Computed values

- reaction of NiCl$_2$ with Si$_2$Cl$_6$ to form Ni(SiCl$_3$)Cl and SiCl$_4$ in the gas phase: ωB97X-D3(BJ) (remark: an atom bridges the metal and another atom in the product) length of the new nickel–silicon bond in the first reaction product 2.06 Å, Ni–Si Mayer bond order in the first product (new bond) 1.08, Ni Hirshfeld charge (first product) 0.05 e